## Sc2AlN3 in Cmcm, (001) surface, 4.3 Å film
LDA results
average nearest-neighbor distance: 2.033 Å
geometric slab thickness excluding atomic radii: 2.261 Å
shortest nearest-neighbor distance: 1.966 Å

## O2Zr, slab model of the (100) surface, about 7 Å thick, with S for the outermost O
rev-vdW-DF2 results
calculated VBM–CBM gap: 0.0 eV

## NNaO2(0 1 0) surface in No. 44, 5.4 Å film
PBEsol+D3(BJ) results
remark: doubtful: it includes the strain energy of another functional's geometry
surface energy: 0.5 J m⁻²

## HfNbS4 in No. 10, two-dimensional structure, 2 layers
RPBE results
calculated VBM–CBM gap: 0.0 eV

## HgMnO3 in Pm-3m, neutral Hg-on-Mn antisite, 40-atom cell
HSE06 results
total spin moment per cell: 21.03 Bohr magnetons
maximum atom-resolved spin moment: 2.558 Bohr magnetons

## GePtS2Se2, substitutional Sb impurity at the Se site (Sb_Se) in a sheet, 1 in 12
PBEsol results
ΔE_sub: 1.3 eV

## Pb4Sb in No. 2, substitutional In impurity at the Pb site (In_Pb) (next to 10 Pb and 2 Sb), 1 in 28
PBE results
remark: doubtful: the cells may differ in a second way, such as a distortion that only some of them made, so their differences needn't come from the stated change
average distance from the impurity site to the 12 nearest atoms: 3.534 Å

## C3GeSi4 in No. 215, substitutional Ga impurity at the Si site (Ga_Si), 25% Ga
PBE results
lattice parameter a: 4.733 Å

## HfTi2(1 0 0) surface in No. 12, 4.8 Å film
BLYP results
remark: doubtful: it includes the strain energy of another functional's geometry
surface energy: 1.4 J m⁻²

## GaIn5P3Sb3 in No. 6
PET-MAD-S 1.6 (machine-learned potential) results
atomic volume: 29 Å3/atom

## HfSeTe in No. 156, two-dimensional structure, 5 layers
PBE+D3(BJ) results
remark: doubtful
E_vac − E_F: 4.8 eV

## Hg5SSe2Te2(11-20) surface in No. 160, 4.4 Å film
PBE results
ionization potential: 5.1 eV

## β-N2SZr2, neutral Zr vacancy (V_Zr), 40-atom cell
PBEsol results
average nearest-neighbor outward relaxation at the defect site: 0.136 Å
maximum host-atom displacement: 0.148 Å

## SbSn in No. 53
PBEsol results
lattice parameter a: 6.002 Å
unit cell dimension b: 11.76 Å
lattice constant c: 3.131 Å
calculated density: 7.230 g/cm3
average nearest-neighbor distance: 3.060 Å
shortest nearest-neighbor distance: 3.040 Å
measured: SbSn (B1, Fm-3m): density 6.94 g/cm³

## GeSn7 in No. 215, substitutional P impurity at the Ge site (P_Ge), 1 in 4
PBE results
electronic density of states near the Fermi level (within about 0.4 eV): 0.137 states/eV per atom

## beta-Ga2O3(1 0 0) surface, 18.2 Å film
PBE results
calculated E_g^dir: 2.030 eV
measured: bulk Ga2O3 (β, C2/m): smallest direct gap 4.9 eV (ARPES)